Calculated properties

| Crystal | Symmetry | Case | Functional | Remark | Result |
|---|---|---|---|---|---|
| reaction Ru(EtCp)* + O* → Ru(cyclo[C(CH2CH2)CHCHCHCH])* + OH* on Ru(10-11) | - | - | RPBE//rev-vdW-DF2 | - | E_act vs. separately adsorbed reactants 1.78 eV |
| elementary step Al(CH₃)₂* + * → Al(CH₃)* + CH₃* on Mo(110) | - | - | harmonic transition-state theory on optB88-vdW//rev-vdW-DF2 | the same calculation in rev-vdW-DF2 missed its lab check on barriers; no saddle, as the path falls straight to the products | log10(k1/s⁻¹), forward step, T = 200 °C 12.1; log10(k1/s⁻¹), forward step, T = 300 °C 12.1; log10(k1/s⁻¹), forward step, T = 400 °C 12.1; lg(k_rev/s⁻¹) at 300 °C, site-normalised, unit coverages 6.6 |
| polar o-phase (Pca21) HfO₂ (001) film with 8 layers of metal ions and vacuum on both sides | - | polar axis c, with 1 × (OH⁻ added on the positive face and H⁺ added on the negative face) per 26 Å² cell | r2SCAN+rVV10 | not checked against measurements | cation Bader charge averaged over cation layer 1 (layer 1 at the positive polar face) 2.62 e; cation Bader charge averaged over cation layer 2 (layer 1 at the positive polar face) 2.66 e; cation Bader charge averaged over cation layer 3 (layer 1 at the positive polar face) 2.66 e; cation Bader charge averaged over cation layer 4 (layer 1 at the positive polar face) 2.66 e; cation Bader charge averaged over cation layer 5 (layer 1 at the positive polar face) 2.66 e; cation Bader charge averaged over cation layer 6 (layer 1 at the positive polar face) 2.66 e |
| unsupported (-201) thin film of β-phase (C2/m) Ga₂O₃ with a thickness of 6 cation layers | - | indexed on a 12.2 × 3.0 × 5.8 Å cell, at +2% biaxial strain, bare | r2SCAN+rVV10 | not checked against measurements; the k-mesh can miss a band edge | VBM depth below the mean vacuum level of the two faces 7.92 eV; Eea averaged over the two sides 5.13 eV; calculated Eg (counting any surface states) 2.80 eV |
| bond-breaking step that turns adsorbed Al(C₂H₅)₃Cl into adsorbed Al(C₂H₅)₃ plus chlorine adatom on Al/Sc-terminated Al₃Sc(111) | - | - | rev-vdW-DF2 | the barrier may be too low, as DFT didn't follow the whole path | TS Al···Cl distance (bond cleavage) 3.88 Å; magnitude of the TS imaginary frequency with the slab atoms held fixed 23 cm-1; net atomic Bader charges summed over the adsorbate in the transition state -0.98 e; ΔZPE‡ (forward) -0.02 eV |
| hexagonal GaN | - | missing Ga atom next to a Be-on-Ga substitution, in the lowest form on its migration path | r2SCAN | the pair may not be bound; a rival form or path lies close; not checked against measurements | lowest principal value of the defect elastic dipole, q = -4, Fermi energy at the valence-band maximum (expansion positive) -5.0 eV; intermediate principal double-force moment of the defect (elastic dipole, positive = expansive), charge -4, Fermi level at the top of the valence band -4.5 eV; most positive principal value of the elastic dipole tensor for charge state -4, Fermi level pinned at the VBM (positive for an expansive defect) 4.7 eV |
| gas-phase dissociative electron attachment e⁻ + Ti(OEt)4 → Ti(OEt)3⁻ + OEt | - | - | B2GP-PLYP-D3(BJ)//ωB97X-D3(BJ) | not checked against measurements; a structure keeps a stray imaginary mode | thermochemical onset at 0 K 4.18 eV |
| dissociative electron attachment to gas-phase SnF(NH₂)₃ forming NH₂⁻ and SnF(NH₂)₂ | - | - | CCSD(T)//ωB97X-D3(BJ) | not checked against measurements | thermochemical onset at 0 K 2.47 eV |
| clean Si(001)-(2×1) surface with a nearby Ga atom in the nearest equivalent top site without a bond to the reaction site | - | reaction GeH4(g) → GeH3* + H* (dissociative adsorption) at the two atoms of one dimer (bare Si and bare Si), 2.36 nm² cell | transition-state theory on rev-vdW-DF2//r2SCAN+rVV10 | r2SCAN+rVV10 missed its lab check on barriers | log k (base 10, s⁻¹) referenced to the adsorbed state, T = 800 °C 9.6; log k (base 10, s⁻¹) referenced to the adsorbed state, T = 1000 °C 9.9 |
| an isolated pair of neutral Kr and Bi atoms | - | lowest electronic state found, spin-unrestricted | scalar-relativistic r2SCAN | - | net unpaired electron count at an internuclear distance of 1.4 Å 1; net unpaired electron count at an internuclear distance of 1.5 Å 1; net unpaired electron count at an internuclear distance of 1.6 Å 1; net unpaired electron count at an internuclear distance of 1.8 Å 1; net unpaired electron count at an internuclear distance of 2 Å 1; net unpaired electron count at an internuclear distance of 2.2 Å 1 |
| NiAl | Pm-3m | interstitial N, under 1 bar of N2, if no compound forms | RPBE on rescaled r2SCAN geometries | not checked against measurements | log₁₀ solubility of N (N/host atomic ratio) at 100 °C -29.3; log₁₀ solubility of N (N/host atomic ratio) at 400 °C -18.1; log₁₀ solubility of N (N/host atomic ratio) at 800 °C -12.8 |
| the reactant complex of the gas-phase protolysis IrF6 + HN(CH3)2 → Ir(N(CH3)2)F5 + HF | - | quartet | ωB97X-D3(BJ) | - | Ir–F distance (bond broken in the reaction) 1.96 Å; Ir–F Mayer BO (bond cleaved in the reaction) 0.59; H–N distance (bond broken in the reaction) 1.06 Å; H–N Mayer BO (bond cleaved in the reaction) 0.84; distance between the Ir and N atoms that become bonded in the reaction 3.53 Å; Mayer bond order of the Ir–N bond formed in the reaction 0.00 |
| pristine W(110) | - | reaction Hf(NMe2)4 → C8H23HfN4* + H* (by C-H scission; Hf(NMe2)4 = tetrakis(dimethylamido)hafnium) at a full inhibitor layer of p-toluidine (bound by toluidine → C7H8N* + ½ H2; 2.0 per nm²), 1.48 nm² cell | r2SCAN+rVV10 | not checked against measurements; an unconfirmed saddle; the inhibitors move aside, over an unknown barrier | transition-state energy referenced to the reactants at infinite separation 0.81 eV; Ea from the adsorbed state 1.80 eV; shift of the transition-state energy by the inhibitor, inhibited less uninhibited surface, each at its best site 4.43 eV |
| glassy InGaZnO₄ | - | O atom (bonded to 2 In, 1 Ga and 1 Zn; 3.08 Å from the defect) at an O vacancy (charge 0; the missing O was bonded to 1 In, 1 Ga and 2 Zn; nearest metals In at 1.7 Å, Zn at 1.9 Å, Zn at 2.1 Å, Ga at 2.6 Å and In at 3.3 Å) | HSE06 on r2SCAN geometries | such values missed their lab check; a learned potential made the glass; the sign means little, as η is near 1 | ¹⁷O NMR quadrupolar coupling parameter C_Q -2.13 MHz |
| the gas-phase dissociative electron attachment e⁻ + HfOBr → HfO + Br⁻ | - | - | CCSD(T)//ωB97X-D3(BJ) | not checked against measurements | thermochemical onset at 0 K 0.19 eV |
| the gas-phase dissociation BCl2(SMe) → BCl2 + SMe | - | - | PBE0-D3(BJ)//ωB97X-D3(BJ) | not checked against measurements | BDE(0 K) 4.35 eV |